Computed values

PBEsol at r²SCAN's lattice run on α-quartz SiO2 (space group #154), carbon–nitrogen complex (CSi–NO), charge 0, C1 symmetry, local vibrational mode: the highest of 4, in a phonon gap (remark: its lab check passed, but had no case like this) finished: harmonic wavenumber = 972 cm-1
r²SCAN+rVV10 run on hydroxylated (-111)-oriented monoclinic HfO2 surface with 2.3 × 10¹⁴ terminal and 2.3 × 10¹⁴ bridging OH per cm², band of the skeletal bend at Hf bonded to F and six O (mixed with the skeletal bend at W bonded to five F and two O; Hf-O stretch of OH bonded to two Hf; the 3rd highest in wavenumber of 4 such; 2 modes per cell) at the reacting site after the step O-H* + WF6 → O-WF5* + HF, simulation cell of 1.3 nm² (remark: such values missed their lab check in r2SCAN+rVV10; the product may have lower forms; less sure, as it couples to atoms that were held) finished: harmonic wavenumber (intensity-weighted mean) = 496 cm-1, harmonic wavenumber with D in place of H = 484 cm-1
HSE06 at r²SCAN's lattice run on hexagonal La2O3 (space group P-3m1), interstitial H, charge +1, Cs symmetry, local vibrational mode: the highest of 3, mainly a stretch of O-H (remark: the structure may be metastable in r2SCAN; rough, as the stretch pulls hard on its neighbours) finished: harmonic wavenumber = 3587 cm-1
r²SCAN+rVV10 run on 2×1-reconstructed (100) face of germanium with each row consisting of identically oriented OH–Ge–Ge–H dimers, gain peak (mostly the O-H stretch of OH bonded to Ge; the higher in wavenumber of 2 such) in the infrared difference spectrum (after less before, reacting groups only, field normal to the surface, 20 cm-1 line width) of the step O-H* + HfCl4 → O-HfCl3* + HCl, simulation cell of 1.3 nm² (remark: the product may have lower forms) finished: harmonic wavenumber = 3779 cm-1
PBEsol run on clean, 2×1-reconstructed (001) face of silicon, band of the antisymmetric deformation of GeH3 bonded to Ge (2 modes per cell) at the reacting site after the step GeH4(g) → GeH3* + H* (at neighbouring atoms of two dimers in one row (bare Si and bare Ge)), simulation cell of 2.4 nm² (remark: the product may have lower forms) finished: harmonic wavenumber (intensity-weighted mean) = 841 cm-1
HSE06 at r²SCAN's lattice run on β-Si3N4 (space group #176), nitrogen self-interstitial (N_i), charge +1, C1 symmetry, local vibrational mode: the highest of 2, mainly a stretch of N-N (remark: the structure may be metastable in r2SCAN) finished: harmonic wavenumber = 1816 cm-1
HSE06 at r²SCAN's lattice run on 4H-SiC (space group P63mc), B on Si's site next to interstitial C, 4H polytype, charge -1, Cs symmetry, local vibrational mode: the 2nd highest of 3 finished: harmonic wavenumber = 1061 cm-1
HSE06 at r²SCAN's lattice run on α-Al2O3 (space group #167), oxygen self-interstitial (O_i), charge -2, C2 symmetry, local vibrational mode: the highest of 2 (remark: its lab check passed, but had no case like this) finished: harmonic wavenumber (80-site cell, one k-point) = 975 cm-1
rev-vdW-DF2 run on hydroxyl-terminated beta-Ga2O3(010) with 5.8 terminal and 5.8 bridged OH per nm², band of the torsion of OH bonded to Ga (mixed with the skeletal bend at Ga bonded to four O; the lower in wavenumber of 2 such; 3 modes per cell), simulation cell of 1.4 nm² (remark: such values missed their lab check in r2SCAN+rVV10; less sure, as it couples to atoms that were held) finished: harmonic wavenumber (intensity-weighted mean) = 423 cm-1
ωB97X-D3(BJ) run on gaseous IrOBr⁻, doublet, anion of: bromooxoiridium (remark: a ground state's spin is unsure) finished: harmonic wavenumber (mode 1 of 3 in ascending order) = 101 cm-1, harmonic wavenumber (mode 2 of 3 in ascending order) = 237 cm-1, harmonic wavenumber (mode 3 of 3 in ascending order) = 964 cm-1
ωB97X-D3(BJ) run on gaseous IrOBr, name: bromooxoiridium finished: harmonic wavenumber (mode 1 of 3 in ascending order) = 109 cm-1, harmonic wavenumber (mode 2 of 3 in ascending order) = 290 cm-1, harmonic wavenumber (mode 3 of 3 in ascending order) = 1059 cm-1
ωB97X-D3(BJ) run on gaseous WO2I⁺, singlet, cation of: iododioxotungsten finished: harmonic wavenumber (mode 1 of 6 in ascending order) = 190 cm-1, harmonic wavenumber (mode 2 of 6 in ascending order) = 191 cm-1, harmonic wavenumber (mode 3 of 6 in ascending order) = 268 cm-1, harmonic wavenumber (mode 4 of 6 in ascending order) = 389 cm-1, harmonic wavenumber (mode 5 of 6 in ascending order) = 1068 cm-1, harmonic wavenumber (mode 6 of 6 in ascending order) = 1125 cm-1
PBEsol at r²SCAN's lattice run on anatase TiO2 (space group I41/amd), Al on Ti's site next to interstitial H, charge 0, C1 symmetry, local vibrational mode: the highest of 2, mainly a stretch of O-H finished: harmonic wavenumber = 3416 cm-1
rev-vdW-DF2 run on bare ruthenium (0001) substrate, band of the torsion of CH3 bonded to N (mixed with the skeletal bend at N bonded to two C, Hf and Ru; rock of CH3 bonded to N; the higher in wavenumber of 2 such; one mode per cell) at the reacting site after the step Hf(NMe2)4 → Hf(NMe2)3* + NMe2*, simulation cell of 1.0 nm² (remark: such values missed their lab check in r2SCAN+rVV10; the product may have lower forms) finished: harmonic wavenumber = 425 cm-1
ωB97X-D3(BJ) run on gaseous W(NH2)⁻, quintet, anion of: amidotungsten finished: harmonic wavenumber (mode 1 of 6 in ascending order) = 350 cm-1, harmonic wavenumber (mode 2 of 6 in ascending order) = 549 cm-1, harmonic wavenumber (mode 3 of 6 in ascending order) = 586 cm-1, harmonic wavenumber (mode 4 of 6 in ascending order) = 1532 cm-1, harmonic wavenumber (mode 5 of 6 in ascending order) = 3475 cm-1, harmonic wavenumber (mode 6 of 6 in ascending order) = 3566 cm-1
ωB97X-D3(BJ) run on gaseous TeF2⁺, doublet, cation of: tellurium difluoride finished: harmonic wavenumber (mode 1 of 3 in ascending order) = 236 cm-1, harmonic wavenumber (mode 2 of 3 in ascending order) = 750 cm-1, harmonic wavenumber (mode 3 of 3 in ascending order) = 762 cm-1
r2SCAN run on GaN, nitrogen antisite on the gallium site (NGa), charge +1, C3v symmetry, local vibrational mode: the 3rd highest of 5, mostly of atoms other than the defect's N, in a phonon gap (remark: its lab check passed, but had no case like this) finished: harmonic wavenumber = 464 cm-1